zirconium copper silicide ZrCuSi [Pnma], (013) surface plane by r²SCAN => workfunction 4.0 eV